Computed values

wurtzite ZnO(10-10) fluorinated to 11.9 F/nm², surface Zn atom (bonded to O and 2 F, and to F of the adsorbate; 1.2 Å below the adsorbate-free surface's top heavy atom) beside intact adsorbed MoF6, 0.75 nm⁻² coverage
functional: r2SCAN+rVV10
remark: the surface is metastable, as it has a lower form; partly dissociated, with a bond stretched by over 18%; at best metastable, as a reacted form is lower; a bond of the surface opens
interatomic distance between bonded Zn and O atoms: 1.89 Å
min. Zn-F bond distance: 1.89 Å
largest bonded Zn–F distance: 2.01 Å
Zn–F bond length to the adsorbate: 2.15 Å